First-principles data

| Formula | Space group | Theory | Unscreened plasma energy of free electrons [eV] | Least unscreened plasma energy over polarisations [eV] | Lowest plasmon [eV] | Plasmonic quality −ε1/ε2 at 633 nm | Sunlight absorbed by an opaque piece [%] | Daylight through a 10 nm film [%] |
|---|---|---|---|---|---|---|---|---|
| Ca5ScAg6 | Cmmm | r2SCAN meta-GGA | 4.87 | 4.35 | 10.42 | 0.86 | 31 | 48 |